When the gas-phase abstraction Co(tmeda)Cl2 + H → Co(tmeda)Cl + HCl (tmeda: tetramethylethylenediamine) is calculated with transition-state theory with Eckart tunneling on PW6B95-D3(BJ)//ωB97X-D3(BJ) (remark: not checked against measurements; in ωB97M-V at 300 °C it's limited by collisions, so only an upper bound; overstated, as the saddle lies below the reactants), the log₁₀ of the second-order rate constant (cm³ molecule⁻¹ s⁻¹) in the infinite-pressure limit at 100 °C is -8.7, the log₁₀ of the second-order rate constant (cm³ molecule⁻¹ s⁻¹) in the infinite-pressure limit at 200 °C is -8.6, the log₁₀ of the second-order rate constant (cm³ molecule⁻¹ s⁻¹) in the infinite-pressure limit at 300 °C is -8.6 and the log₁₀ of the second-order rate constant (cm³ molecule⁻¹ s⁻¹) in the infinite-pressure limit at 400 °C is -8.6.
When the gas-phase silylation HfF4 + SiH4 → Hf(SiH3)F3 + HF is calculated with transition-state theory with Eckart tunneling on CCSD(T)//ωB97X-D3(BJ) (remark: not checked against measurements; its basis overbinds saddles with such heavy atoms, so the barrier is probably too low), the log₁₀ of the second-order rate constant (cm³ molecule⁻¹ s⁻¹) in the infinite-pressure limit at 100 °C is -41.0, the log₁₀ of the second-order rate constant (cm³ molecule⁻¹ s⁻¹) in the infinite-pressure limit at 200 °C is -34.8, the log₁₀ of the second-order rate constant (cm³ molecule⁻¹ s⁻¹) in the infinite-pressure limit at 300 °C is -30.8 and the log₁₀ of the second-order rate constant (cm³ molecule⁻¹ s⁻¹) in the infinite-pressure limit at 400 °C is -27.9.
When the homogeneous gas-phase protolytic reaction between Rh(CH2CHCH2)(CO)2 and N2H4 producing Rh(NH2NH)(CO)2 and CH3CHCH2 is calculated with transition-state theory with Eckart tunneling on PW6B95-D3(BJ)//ωB97X-D3(BJ) (remark: the same calculation in ωB97M-V missed its lab check on rates), the log₁₀ of the second-order rate constant (cm³ molecule⁻¹ s⁻¹) in the infinite-pressure limit at 100 °C is -25.2, the log₁₀ of the second-order rate constant (cm³ molecule⁻¹ s⁻¹) in the infinite-pressure limit at 200 °C is -23.0, the log₁₀ of the second-order rate constant (cm³ molecule⁻¹ s⁻¹) in the infinite-pressure limit at 300 °C is -21.5 and the log₁₀ of the second-order rate constant (cm³ molecule⁻¹ s⁻¹) in the infinite-pressure limit at 400 °C is -20.4.
We ran transition-state theory with Eckart tunneling on ωB97M-V//ωB97X-D3(BJ) on the gas-phase silylation MoH2Cp2 + SiH4 → MoH(SiH3)Cp2 + H2 (remark: not checked against measurements) and found that its log₁₀ of the second-order rate constant (cm³ molecule⁻¹ s⁻¹) in the infinite-pressure limit at 100 °C is -42.9, its log₁₀ of the second-order rate constant (cm³ molecule⁻¹ s⁻¹) in the infinite-pressure limit at 200 °C is -36.8, its log₁₀ of the second-order rate constant (cm³ molecule⁻¹ s⁻¹) in the infinite-pressure limit at 300 °C is -32.8 and its log₁₀ of the second-order rate constant (cm³ molecule⁻¹ s⁻¹) in the infinite-pressure limit at 400 °C is -29.9.
We ran transition-state theory with Eckart tunneling on ωB97M-V//ωB97X-D3(BJ) on the gas-phase oxidative addition Co(CO)2(NO) + NH3 → CoH(NH2)(CO)2(NO) (remark: this method missed its lab check on rates; spin-contaminated; may be far slower at low pressure) and found that its log₁₀ of the second-order rate constant (cm³ molecule⁻¹ s⁻¹) in the infinite-pressure limit at 100 °C is -33.4, its log₁₀ of the second-order rate constant (cm³ molecule⁻¹ s⁻¹) in the infinite-pressure limit at 200 °C is -29.1, its log₁₀ of the second-order rate constant (cm³ molecule⁻¹ s⁻¹) in the infinite-pressure limit at 300 °C is -26.3 and its log₁₀ of the second-order rate constant (cm³ molecule⁻¹ s⁻¹) in the infinite-pressure limit at 400 °C is -24.2.
We ran transition-state theory with Eckart tunneling on ωB97M-V//ωB97X-D3(BJ) on the gas-phase addition MoO2I2 + BH3 → MoH(O)(BH2O)I2 (remark: not checked against measurements; in ωB97M-V at 300 °C it's limited by collisions, so only an upper bound; one step's saddle wasn't found in DFT; overstated, as the saddle lies below the reactants; may be far slower at low pressure) and found that its log₁₀ of the second-order rate constant (cm³ molecule⁻¹ s⁻¹) in the infinite-pressure limit at 100 °C is -9.2, its log₁₀ of the second-order rate constant (cm³ molecule⁻¹ s⁻¹) in the infinite-pressure limit at 200 °C is -9.2, its log₁₀ of the second-order rate constant (cm³ molecule⁻¹ s⁻¹) in the infinite-pressure limit at 300 °C is -9.1 and its log₁₀ of the second-order rate constant (cm³ molecule⁻¹ s⁻¹) in the infinite-pressure limit at 400 °C is -9.1.
When the gas-phase abstraction Ru(dmbd)(CO)3 + OH → Ru(CH3C(CH2)C(CH2)CH2)(CO)3 + H2O (dmbd: 2,3-dimethylbutadiene) is calculated with transition-state theory with Eckart tunneling on ωB97M-V//ωB97X-D3(BJ) (remark: not checked against measurements), the log₁₀ of the second-order rate constant (cm³ molecule⁻¹ s⁻¹) in the infinite-pressure limit at 100 °C is -13.1, the log₁₀ of the second-order rate constant (cm³ molecule⁻¹ s⁻¹) in the infinite-pressure limit at 200 °C is -13.1, the log₁₀ of the second-order rate constant (cm³ molecule⁻¹ s⁻¹) in the infinite-pressure limit at 300 °C is -13.0 and the log₁₀ of the second-order rate constant (cm³ molecule⁻¹ s⁻¹) in the infinite-pressure limit at 400 °C is -12.9.
We ran transition-state theory with Eckart tunneling on r2SCAN-D4//ωB97X-D3(BJ) on the gas-phase silylation Rh(C2H4)2(acac) + Si2H6 → Rh(C2H4)2(SiH3) + SiH3OC(CH3)(CHC(CH3)(O)) (acac: acetylacetonate) (remark: not checked against measurements; a far lower saddle may exist; the pair may be trapped as a complex) and found that its log₁₀ of the second-order rate constant (cm³ molecule⁻¹ s⁻¹) in the infinite-pressure limit at 100 °C is -22.4, its log₁₀ of the second-order rate constant (cm³ molecule⁻¹ s⁻¹) in the infinite-pressure limit at 200 °C is -20.8, its log₁₀ of the second-order rate constant (cm³ molecule⁻¹ s⁻¹) in the infinite-pressure limit at 300 °C is -19.8 and its log₁₀ of the second-order rate constant (cm³ molecule⁻¹ s⁻¹) in the infinite-pressure limit at 400 °C is -19.0.